{"formula": "reactant-complex minimum on the gas-phase potential energy surface for the protolysis MoF6 + (CH3)3CNH2 → Mo((CH3)3CNH)F5 + HF", "case": "calculated as a singlet", "xc": "ωB97X-D3(BJ)", "hydrogen–fluorine distance for the bond that the reaction forms [Å]": 2.23, "hydrogen-fluorine bond order from Mayer analysis for the bond that the reaction forms": 0.00}
{"formula": "precomplex for the vapor-phase conversion of WF6 and Si(NH2)(OSiH3)3 into W(NHSi(OSiH3)3)F5 and HF", "case": "singlet; second reactant: a molecular model of an amino group on oxide; surface modeled: silicon oxynitride", "xc": "ωB97X-D3(BJ)", "hydrogen–fluorine distance for the bond that the reaction forms [Å]": 2.30, "hydrogen-fluorine bond order from Mayer analysis for the bond that the reaction forms": 0.00}
{"formula": "transition state for HF + cyclo[OSiH2OSiH2OSiH2OSiH2] → HOSiH2OSiH2OSiH2OSiH2F in the gas phase", "case": "singlet path; second reactant: a molecular model of a siloxane ring of four Si; surface modeled: silica", "xc": "ωB97X-D3(BJ)", "r(H–F) for the bond being broken [Å]": 1.28, "Mayer bond order of the scissile hydrogen–fluorine bond": 0.35, "r(Si–O) for the bond being broken [Å]": 1.79, "Mayer bond order of the scissile silicon–oxygen bond": 0.76, "d(H–O) of the forming bond [Å]": 1.10, "Mayer bond order of the incipient H···O bond": 0.58}
{"formula": "reactant-complex minimum on the gas-phase potential energy surface for the protolysis AlF3 + CH3CH(CH3)OH → Al(CH3CH(CH3)O)F2 + HF", "case": "calculated as a singlet", "xc": "ωB97X-D3(BJ)", "hydrogen–fluorine distance for the bond that the reaction forms [Å]": 2.55, "hydrogen-fluorine bond order from Mayer analysis for the bond that the reaction forms": 0.00}
{"formula": "[MoOF4···HOSiH2OSiH2OH]‡ transition state on the gas-phase pathway to MoO(OSiH2OSiH2OH)F3 + HF", "case": "singlet path; second reactant: a molecular model of a pair of neighbouring silanols; surface modeled: silica", "xc": "ωB97X-D3(BJ)", "d(H–F) of the forming bond [Å]": 1.20, "Mayer bond order of the incipient H···F bond": 0.42}
{"formula": "the transition state of the gas-phase reaction MoOF4 + SiH3NHSiH3 → MoO(N(SiH3)2)F3 + HF", "case": "singlet path; second reactant: a molecular model of an imide bridge; surface modeled: silicon nitride", "xc": "ωB97X-V", "d(H–F) of the forming bond [Å]": 1.14, "Mayer bond order of the incipient H···F bond": 0.54}
{"formula": "product complex for the gas-phase protonolysis reaction RhF6 + N2H4 → Rh(NH2NH)F5 + HF", "case": "spin-3/2 state", "xc": "ωB97X-D3(BJ)", "hydrogen–fluorine distance for the bond that the reaction forms [Å]": 0.96, "hydrogen-fluorine bond order from Mayer analysis for the bond that the reaction forms": 0.88}
{"formula": "gas-phase complex formed by MoOF4 and Si(OH)(NH2)3 before they react to give MoO(OSi(NH2)3)F3 with loss of HF", "case": "singlet; second reactant: a molecular model of a silanol on nitride; surface modeled: silicon nitride", "xc": "ωB97X-D3(BJ)", "hydrogen–fluorine distance for the bond that the reaction forms [Å]": 2.11, "hydrogen-fluorine bond order from Mayer analysis for the bond that the reaction forms": 0.00}
{"formula": "reaction of IrF6 with N2H4 to form Ir(NH2NH)F5 and HF in the gas phase", "xc": "ωB97X-D3(BJ)", "distance between the newly bonded H and F atoms in the second product [Å]": 0.93, "Mayer bond order (MBO) of the newly formed H–F bond in the second product": 0.97}
{"formula": "reactant-side complex (gas-phase protolysis, HfF4 + N2H4 → Hf(NH2NH)F3 + HF)", "case": "calculated as a singlet", "xc": "ωB97X-D3(BJ)", "hydrogen–fluorine distance for the bond that the reaction forms [Å]": 2.15, "hydrogen-fluorine bond order from Mayer analysis for the bond that the reaction forms": 0.03}
{"formula": "the reactant complex of the gas-phase reaction HF + cyclo[NHSiH2NHSiH2] → NH2SiH2NHSiH2F", "case": "singlet; second reactant: a molecular model of a silazane ring of two Si; surface modeled: silicon nitride", "xc": "ωB97X-D3(BJ)", "r(H–F) of the scissile bond [Å]": 0.96, "MBO(H–F) for the bond broken during the reaction": 0.89, "r(Si–N) of the scissile bond [Å]": 1.76, "MBO(Si–N) for the bond broken during the reaction": 0.99, "hydrogen–nitrogen distance for the bond that the reaction forms [Å]": 1.71, "hydrogen-nitrogen bond order from Mayer analysis for the bond that the reaction forms": 0.12}
{"formula": "reactant-complex minimum on the gas-phase potential energy surface for the protolysis TaF5 + (CH3)3CNH2 → Ta((CH3)3CNH)F4 + HF", "case": "calculated as a singlet", "xc": "ωB97X-D3(BJ)", "hydrogen–fluorine distance for the bond that the reaction forms [Å]": 2.55, "hydrogen-fluorine bond order from Mayer analysis for the bond that the reaction forms": 0.00}
{"formula": "gas-phase TS for protolytic formation of W(CH3O)F5 from WF6 and CH3OH with release of HF", "case": "on the S = 0 spin surface", "xc": "ωB97X-D3(BJ)", "d(H–F) of the forming bond [Å]": 1.06, "Mayer bond order of the incipient H···F bond": 0.62}
{"formula": "transition structure for gas-phase silyl-group transfer between WF6 and SiHCl3 to form W(SiCl3)F5 and HF", "case": "on the S = 0 spin surface", "xc": "ωB97X-D3(BJ)", "d(H–F) of the forming bond [Å]": 1.14, "Mayer bond order of the incipient H···F bond": 0.43}
{"formula": "transition state for HF + cyclo[CH2SiH2CH2SiH2] → CH3SiH2CH2SiH2F in the gas phase", "case": "singlet path; second reactant: a molecular model of a carbosilane ring of two Si; surface modeled: a low-k organosilicate", "xc": "ωB97X-D3(BJ)", "r(H–F) for the bond being broken [Å]": 1.22, "Mayer bond order of the scissile hydrogen–fluorine bond": 0.38, "r(Si–C) for the bond being broken [Å]": 2.13, "Mayer bond order of the scissile silicon–carbon bond": 0.63, "d(H–C) of the forming bond [Å]": 1.33, "Mayer bond order of the incipient H···C bond": 0.45}
{"formula": "transition state for WF6 + Si(OH)(CH3)(OSiH3)2 → W(OSi(CH3)(OSiH3)2)F5 + HF in the gas phase", "case": "singlet path; second reactant: a molecular model of a silanol beside a methyl; surface modeled: a low-k organosilicate", "xc": "ωB97X-D3(BJ)", "d(H–F) of the forming bond [Å]": 1.07, "Mayer bond order of the incipient H···F bond": 0.61}
{"formula": "[MoOF4···SiH3OH]‡ transition state on the gas-phase pathway to MoO(OSiH3)F3 + HF", "case": "singlet path; second reactant: a molecular model of a lone silanol, in its smallest model; surface modeled: silica", "xc": "ωB97X-D3(BJ)", "d(H–F) of the forming bond [Å]": 1.21, "Mayer bond order of the incipient H···F bond": 0.42}
{"formula": "the product complex of the gas-phase protolysis GaF3 + HCl → GaClF2 + HF", "case": "singlet", "xc": "ωB97X-D3(BJ)", "hydrogen–fluorine distance for the bond that the reaction forms [Å]": 0.95, "hydrogen-fluorine bond order from Mayer analysis for the bond that the reaction forms": 0.88}
{"formula": "the transition state of the gas-phase reaction WF6 + SiH3NHSiH3 → W(N(SiH3)2)F5 + HF", "case": "singlet path; second reactant: a molecular model of an imide bridge; surface modeled: silicon nitride", "xc": "ωB97X-D3(BJ)", "d(H–F) of the forming bond [Å]": 1.03, "Mayer bond order of the incipient H···F bond": 0.69}
{"formula": "protolysis transition state (WF6 + (CH3)2NNH2 → W(CH3N(CH3)NH)F5 + HF, gas phase)", "case": "on the S = 0 spin surface", "xc": "ωB97X-D3(BJ)", "d(H–F) of the forming bond [Å]": 1.18, "Mayer bond order of the incipient H···F bond": 0.46}
{"formula": "the reactant complex of the gas-phase protolysis RuOF4 + N2H4 → RuO(NH2NH)F3 + HF", "case": "singlet", "xc": "ωB97X-D3(BJ)", "remark": "spin-contaminated", "hydrogen–fluorine distance for the bond that the reaction forms [Å]": 2.26, "hydrogen-fluorine bond order from Mayer analysis for the bond that the reaction forms": 0.00}
{"formula": "reactant-side complex (gas-phase protolysis, NbF5 + N2H4 → Nb(NH2NH)F4 + HF)", "case": "calculated as a singlet", "xc": "ωB97X-D3(BJ)", "hydrogen–fluorine distance for the bond that the reaction forms [Å]": 2.38, "hydrogen-fluorine bond order from Mayer analysis for the bond that the reaction forms": 0.00}
{"formula": "the transition state of the gas-phase silylation HfF4 + SiH2Cl2 → Hf(SiHCl2)F3 + HF", "case": "singlet path", "xc": "ωB97X-D3(BJ)", "d(H–F) of the forming bond [Å]": 1.05, "Mayer bond order of the incipient H···F bond": 0.62}
{"formula": "the reactant complex of the gas-phase silylation AlF3 + SiHCl3 → Al(SiCl3)F2 + HF", "case": "singlet", "xc": "ωB97X-D3(BJ)", "hydrogen–fluorine distance for the bond that the reaction forms [Å]": 2.62, "hydrogen-fluorine bond order from Mayer analysis for the bond that the reaction forms": 0.00}
{"formula": "the transition state of the gas-phase silylation MoO2F2 + SiH4 → MoO2(SiH3)F + HF", "case": "singlet path", "xc": "ωB97X-D3(BJ)", "d(H–F) of the forming bond [Å]": 1.17, "Mayer bond order of the incipient H···F bond": 0.43}
{"formula": "gas-phase reaction between SiF4 and atomic H yielding SiF3 and HF by abstraction", "xc": "ωB97X-D3(BJ)", "distance between the newly bonded H and F atoms in the second product [Å]": 0.93, "Mayer bond order (MBO) of the newly formed H–F bond in the second product": 0.97}
{"formula": "reaction of WF6 with SiH4 to form W(SiH3)F5 and HF in the gas phase", "xc": "ωB97X-D3(BJ)", "distance between the newly bonded H and F atoms in the second product [Å]": 0.93, "Mayer bond order (MBO) of the newly formed H–F bond in the second product": 0.97}
{"formula": "gas-phase reaction HF + cyclo[CH2SiH2CH2SiH2] → CH3SiH2CH2SiH2F", "case": "second reactant: a molecular model of a carbosilane ring of two Si; surface modeled: a low-k organosilicate", "xc": "ωB97X-D3(BJ)", "d(H-F) for the reacting bond of reactant 1 [Å]": 0.93, "MBO of the reacting H–F bond in reactant 1": 0.97, "second reactant's reacting Si–C bond length [Å]": 1.89, "Mayer bond order of the reacting Si-C bond in the second reactant": 1.03, "net atomic charge of the reacting Si in reactant 2 by Hirshfeld partitioning [e]": 0.34}
{"formula": "reactant-side complex (gas-phase protolysis, AlF3 + N2H4 → Al(NH2NH)F2 + HF)", "case": "calculated as a singlet", "xc": "ωB97X-D3(BJ)", "hydrogen–fluorine distance for the bond that the reaction forms [Å]": 2.20, "hydrogen-fluorine bond order from Mayer analysis for the bond that the reaction forms": 0.03}
{"formula": "reactant-side complex (gas-phase protolysis, AlF3 + HCl → AlClF2 + HF)", "case": "calculated as a singlet", "xc": "ωB97X-D3(BJ)", "hydrogen–fluorine distance for the bond that the reaction forms [Å]": 2.52, "hydrogen-fluorine bond order from Mayer analysis for the bond that the reaction forms": 0.00}